Calculated properties

compound & space group & system & theory & remark & result \\
\hline
Zn3BO3F3 & P63/m, No. 176 & - & HSE & - & computed minimum direct energy gap 5.38 eV \\
PdBi2O4 & P4/ncc, No. 130 & - & HSE & - & magnetic moment per atom 0.00 Bohr magnetons per atom \\
CsBa4Si5 & Cmcm & - & r²SCAN+rVV10 & the magnetic order is undecided & magnetic moment per atom 0.05 Bohr magnetons per atom \\
YbNi2As2 & P4/nmm & (201) surface, no spin & r²SCAN & - & electron work function 3.99 eV \\